Formula & Space group & Case & Functional & Result \\
\hline
AuCu8 & I4/mmm & - & r²SCAN & C33 200.9 GPa; C44 79.50 GPa; isotropic Poisson ratio (VRH) 0.353; longitudinal sound velocity v$_{l}$ (polycrystalline) 4.663 km s⁻¹; aggregate shear-wave velocity V$_{S}$ 2.222 km s⁻¹; Θ$_{D}$ (elastic) 323.6 K \\
AsTe & Fm-3m & +3.6% shear strain between [001] and [110] & SCAN & density of electronic states g(E) within roughly 0.2 eV on either side of the Fermi level 0.484 states/eV per atom; mean carrier speed at the Fermi energy 16.16 10⁵ m/s \\